Simulation summary

AgScS₂ (No. 164) / DFT-r2SCAN / cell volume per atom 19.3 Å³/atom